amorphous SiO2 with 4.1 Si-CH3 per nm², C atom (in C6H10; bonded to 2 H and 2 C; one of 2 alike) of reacted 3-hexyne (turned into C7H13 (with CH3 from the slab, on Si)), coverage 0.69 per nm² by PBEsol ΔSCF on r²SCAN+rVV10 geometries (remark: not checked against measurements; one small patch, and a learned potential made the glass; other products may be lower) => core-level C 1s binding-energy shift (relative to C bonded to 2 H and 2 C in gaseous hexyne) -1.88 eV